* Sc6CN2 (C2/m), element: Sc: r²SCAN, harmonic root-mean-square displacement of Sc along one axis at 298 K by r2SCAN 0.069 Å